Within optB88-vdW, monoclinic iron nickel phosphide Fe3NiP4 [Pm] (under uniaxial strain of +1.5% in the [100] direction) is found to have a V/N of 11.9 Å³/atom.